Computed values

[PBEsol] Ca3LaPt2Si2 (space group Pm): bulk modulus = 59 GPa
[PET-OMat-S (machine-learned potential)] MgHg5SeTe5 (space group Cm): bulk modulus = 33 GPa
[PBEsol] BeTl2SiTe4 (space group I-42m): bulk modulus = 30 GPa
[PET-OMat-S (machine-learned potential)] SrYAuSe3 (space group P21/m): bulk modulus = 43 GPa